Simulation summary

crystal	symmetry	theory	crystal density [g/cc]	E_compound − E_competing phases [meV atom⁻¹]	cohesive energy Ec [eV per atom]
monoclinic ScGaS3	#9	r²SCAN	2.97	78	4.57